First-principles data

At the r2SCAN+rVV10 level, a free-standing brookite TiO2(010) slab with 5 cation layers (indexed on a 9.2 × 5.4 × 5.1 Å cell, bare) (remark: not checked against measurements) shows a surface stress along the 5.12 Å cell edge (tensile positive) of 0.75 N/m, a diagonal component of the surface stress tensor perpendicular to the 5.12 Å lattice vector (tension taken as positive) of -2.17 N/m and a magnitude of the surface stress f_xy (x along the 5.12 Å cell edge) of 0.00 N/m.